First-principles data

TaSTe [I-4m2], (001) surface, 15.7 Å film by vdW-DF2 => work function 4.89 eV
iron(II) iodide, free-standing 2D crystal, under +0.5% of biaxial strain in its plane by WC (remark: not the ground state) => density of states within about 0.4 eV of the Fermi level 0.982 states/eV per atom, spin polarisation near the Fermi level -91.66 %, largest spin moment on one atom 3.454 μB